Calculated properties

According to PBEsol + transition-state theory with r2SCAN vibrations, the Ir adatom on fcc Ir(210) (ideal cut) (remark: the same calculation in r2SCAN missed its lab check; this ideal face wouldn't be stable in equilibrium) has a base-10 logarithm of the defect diffusion coefficient (cm²/s) across [001] at 300 °C of -18.1. According to PBEsol + transition-state theory with r2SCAN vibrations, interstitial Mo in Al8Mo3 (C2/m) (cell with β = 101°) (remark: the same calculation in r2SCAN missed its lab check on diffusion in compounds; its lowest form is Mo on Al's site plus Al interstitial; a lower path may exist) has a log10 of the defect diffusion coefficient along the a axis in cm²/s at 300 °C of -10.0. According to r2SCAN + transition-state theory with r2SCAN vibrations, the W adatom on Si-terminated C11b WSi2(112) (top atoms shifted to the lowest form found in the cut's own cell) (remark: this method missed its lab check on pure metals' adatoms; its lowest form is W on Si's site plus Si adatom; a lower path may exist; may depend on the cell's size; uses lower magnetic states in which it wasn't relaxed; this form of the face wouldn't be stable in equilibrium) has a decimal logarithm of the defect diffusivity in cm²/s for surface migration along [111̄] at 300 °C of -14.7.